Calculated properties

The perfect basal screw dislocation in InN [P63mc] (Burgers vector 1/3⟨11-20⟩, line along ⟨11-20⟩, core structure: glide set, reconstructed with a double period, dipole array with cores 17 Å apart) was studied in DFT (r2SCAN) (remark: not checked against measurements), where its shortest In-N bond (at the core) equals 2.11 Å, its longest In-N bond (at the core) equals 2.41 Å, its N-N bond length (at the core) equals 1.49 Å and its In-In bond length (at the core) equals 2.99 Å.